LiBSiO4 in #82 was studied in DFT-r2SCAN, where its calculated smallest direct gap equals 7.645 eV.